First-principles data

formula	space group	functional	result
SrEuS₂	R3̄m	r²SCAN	theoretical density 4.74 g cm⁻³; energy relative to the most stable decomposition products 13 meV atom⁻¹; cohesion energy 4.92 eV atom⁻¹; D(EF) 0.22 per eV per atom
Rb₂PtS₂	Immm	r²SCAN	theoretical density 5.41 g cm⁻³; energy relative to the most stable decomposition products -101 meV atom⁻¹; cohesion energy 3.72 eV atom⁻¹